First-principles data

| compound | space group | functional | calculated min. direct gap [eV] |
|---|---|---|---|
| SeTe3 | C2 | HSE06 | 0.86 |
| SrCd2Sb2 | P-3m1 | HSE06 | 0.67 |